Simulation summary

Calculations on a Ga atom (bonded to 4 O; 2.76 Å from the defect) at an O vacancy (charge 0; the missing O was bonded to 2 Ga and 1 Zn; nearest metals Zn at 1.3 Å, Ga at 1.6 Å, Ga at 2.8 Å, Ga at 3.2 Å and Ga at 3.5 Å) in amorphous Ga-Zn-O with Ga:Zn = 2:1 with LAK on r2SCAN geometries (remark: such values missed their lab check; a learned potential made the glass; includes a lasting rearrangement of the glass) yield a gallium-71 quadrupolar coupling C_Q of 20.0 MHz. Calculations on a Ga atom (bonded to 4 O; 3.30 Å from the defect) at interstitial H (charge -1; as a hydroxyl; nearest metals In at 2.5 Å, In at 2.5 Å, Zn at 2.9 Å, In at 2.9 Å and Zn at 3.0 Å) in amorphous In-Ga-Zn oxide (In:Ga:Zn = 2:1:3) with LAK on r2SCAN geometries (remark: such values missed their lab check; a learned potential made the glass; metals trap two of the electrons, and in HSE06 such forms are almost never as stable as charge +1; includes a lasting rearrangement of the glass; the sign means little, as η is near 1) yield a gallium-71 quadrupolar coupling C_Q of -12.8 MHz.